Calculated properties

Calculations on the reaction SiOCH(CH3)2* → CH3CH(CH3)O* + Si* on Si/Ti-terminated C54-TiSi2(131) (axes a < b < c) with rev-vdW-DF2 yield a stretched O-Si bond length in the TS geometry (bond breaking) of 2.25 Å, a transition-state imaginary-mode wavenumber with immobile slab atoms, sign dropped of 185 cm⁻¹, a q_Bader(ads) at the TS of -0.46 e and a ZPE correction to Ea,fwd of -0.02 eV.